{"formula": "monoclinic Zr2RhCu", "sg": "P2_1/m", "xc": "r2SCAN+rVV10", "computed band gap Eg [eV]": 0.00}
{"formula": "orthorhombic iron diboride (FeB2)", "sg": "Pnma", "xc": "HSE06 hybrid DFT", "computed band gap Eg [eV]": 1.18}
{"formula": "orthorhombic UWO5", "sg": "Pcca", "xc": "r2SCAN meta-GGA", "computed band gap Eg [eV]": 0.00}
{"formula": "tetragonal BST 50/50 (BaSrTi2O6)", "sg": "I4mm", "xc": "HSE06 hybrid DFT", "computed band gap Eg [eV]": 3.38, "measured": "Ba0.5Sr0.5TiO3 (alloy, Pm-3m): optical gap 3.2 eV (film, spin-coated at 8000 rpm on Si, annealed at 850 C, Tauc plot from reflectance)"}
{"formula": "tetragonal Na2LiUO4", "sg": "I4/mmm", "xc": "HSE06 hybrid DFT", "computed band gap Eg [eV]": 3.66}
{"formula": "orthorhombic In2Ga3As3S3", "sg": "Pmm2", "xc": "an optimally tuned hybrid with spin-orbit coupling", "computed band gap Eg [eV]": 1.98}
{"formula": "CdZn2O3", "sg": "Imm2", "xc": "HSE06 hybrid DFT", "computed band gap Eg [eV]": 1.71}
{"formula": "monoclinic CaBi2O4", "sg": "C2/m", "xc": "HSE06+D3", "computed band gap Eg [eV]": 2.88}
{"formula": "trigonal La2SeS2", "sg": "P-3m1", "xc": "an optimally tuned hybrid with spin-orbit coupling", "computed band gap Eg [eV]": 3.44}
{"formula": "hexagonal CeNi2Al", "sg": "P6_3/mmc", "xc": "r2SCAN meta-GGA", "computed band gap Eg [eV]": 0.00}
{"formula": "rhombohedral lead(II) zirconate (PbZrO3)", "sg": "R-3", "xc": "HSE06+D3", "computed band gap Eg [eV]": 3.84}
{"formula": "orthorhombic Sc7Ga2Te2", "sg": "Imm2", "xc": "r2SCAN+rVV10", "computed band gap Eg [eV]": 0.00}